First-principles data

Within r2SCAN+rVV10, amorphous Si86Ca14 oxynitride with 17% N (remark: a learned potential made the glass) is found to have a density ρ of 2.473 g/cm^3, a Young's modulus of elasticity of 82.3 GPa, an average number of nearest neighbors per cation of 4.19, an average bond length of 1.791 Å and a formation energy of -2.64 eV atom⁻¹.
amorphous silicon zirconium lanthanum oxynitride (Si$_{0.66}$Zr$_{0.19}$La$_{0.15}$O$_{1.065}$N$_{0.573}$) was studied in r2SCAN+rVV10 (remark: a learned potential made the glass), where its density ρ equals 3.967 g/cm^3, its Young's modulus of elasticity equals 119 GPa, its average number of nearest neighbors per cation equals 4.94, its average bond length equals 1.999 Å and its formation energy equals -2.50 eV atom⁻¹.
Within a learned potential, amorphous Si51Al31Y18 oxynitride with 10% N is found to have a density ρ of 3.067 g/cm^3, a number of atoms per unit volume of 75.77 atoms/nm³ and a coordination number averaged over all cations of 4.539.
Within r2SCAN+rVV10, amorphous B59Al21Si20 oxide (remark: a learned potential made the glass) is found to have a density ρ of 2.081 g/cm^3, a Young's modulus of elasticity of 39.8 GPa, an average number of nearest neighbors per cation of 3.46, an average bond length of 1.523 Å and a formation energy of -2.73 eV atom⁻¹.
amorphous Co$_{0.65}$B$_{0.18}$Ni$_{0.17}$ was studied in r2SCAN (remark: a learned potential made the glass), where its density ρ equals 8.422 g/cm^3, its mean coordination number ⟨r⟩ equals 12.1, its average bond length equals 2.406 Å and its formation energy equals 0.0444 eV atom⁻¹.
amorphous Sn$_{0.57}$Zn$_{0.24}$In$_{0.11}$Hf$_{0.08}$O$_{1.7}$ was studied in r2SCAN+rVV10 (remark: a learned potential made the glass), where its density ρ equals 6.723 g/cm^3, its Young's modulus of elasticity equals 129 GPa, its average number of nearest neighbors per cation equals 5.56, its average bond length equals 2.068 Å and its formation energy equals -1.90 eV atom⁻¹.
amorphous Ta61La39 oxide was studied in r2SCAN+rVV10 (remark: a learned potential made the glass), where its density ρ equals 7.296 g/cm^3, its Young's modulus of elasticity equals 87.5 GPa, its average number of nearest neighbors per cation equals 6.35, its average bond length equals 2.210 Å and its formation energy equals -3.35 eV atom⁻¹.
Within r2SCAN+rVV10, amorphous Ge32As13Se45S10 (remark: a learned potential made the glass) is found to have a density ρ of 4.219 g/cm^3, a Young's modulus of elasticity of 21.3 GPa, a mean coordination number ⟨r⟩ of 2.73, an average bond length of 2.391 Å and a formation energy of -0.154 eV atom⁻¹.
Within r2SCAN, amorphous Co$_{0.44}$Fe$_{0.44}$P$_{0.12}$ (remark: a learned potential made the glass) is found to have a density ρ of 7.819 g/cm^3, a mean coordination number ⟨r⟩ of 12.4, an average bond length of 2.545 Å and a formation energy of -0.0548 eV atom⁻¹.
Within r2SCAN+rVV10, amorphous Si$_{0.5}$La$_{0.21}$B$_{0.19}$P$_{0.1}$O$_{1.85}$ (remark: a learned potential made the glass) is found to have a density ρ of 3.145 g/cm^3, a Young's modulus of elasticity of 50.3 GPa, an average number of nearest neighbors per cation of 4.40, an average bond length of 1.862 Å and a formation energy of -3.00 eV atom⁻¹.
Within r2SCAN+rVV10, amorphous Hf$_{0.5}$Pb$_{0.5}$O$_{1.5}$ (remark: a learned potential made the glass) is found to have a density ρ of 8.740 g/cm^3, a Young's modulus of elasticity of 58.5 GPa, an average number of nearest neighbors per cation of 5.32, an average bond length of 2.237 Å and a formation energy of -2.70 eV atom⁻¹.
amorphous silicon lanthanum oxynitride (Si$_{0.92}$La$_{0.08}$O$_{0.518}$N$_{0.962}$) was studied in r2SCAN+rVV10 (remark: a learned potential made the glass), where its density ρ equals 3.274 g/cm^3, its Young's modulus of elasticity equals 177 GPa, its average number of nearest neighbors per cation equals 4.24, its average bond length equals 1.827 Å and its formation energy equals -1.72 eV atom⁻¹.
amorphous Fe$_{0.71}$P$_{0.17}$Ge$_{0.12}$ was studied in r2SCAN (remark: a learned potential made the glass), where its density ρ equals 7.262 g/cm^3, its mean coordination number ⟨r⟩ equals 11.8, its average bond length equals 2.574 Å and its formation energy equals -0.0743 eV atom⁻¹.
Within r2SCAN+rVV10, amorphous Ta45Te55 oxide (remark: a learned potential made the glass) is found to have a density ρ of 6.252 g/cm^3, a Young's modulus of elasticity of 60.1 GPa, an average number of nearest neighbors per cation of 4.80, an average bond length of 1.960 Å and a formation energy of -2.04 eV atom⁻¹.
amorphous Fe$_{0.76}$Nb$_{0.12}$Ni$_{0.12}$ was studied in r2SCAN (remark: a learned potential made the glass), where its density ρ equals 7.994 g/cm^3, its mean coordination number ⟨r⟩ equals 12.7, its average bond length equals 2.632 Å and its formation energy equals 0.120 eV atom⁻¹.
Within r2SCAN+rVV10, amorphous zirconium strontium aluminum lanthanum oxynitride (Zr$_{0.45}$Sr$_{0.33}$Al$_{0.17}$La$_{0.05}$O$_{0.813}$N$_{0.498}$) (remark: a learned potential made the glass) is found to have a density ρ of 4.698 g/cm^3, a Young's modulus of elasticity of 91.4 GPa, an average number of nearest neighbors per cation of 5.41, an average bond length of 2.287 Å and a formation energy of -2.64 eV atom⁻¹.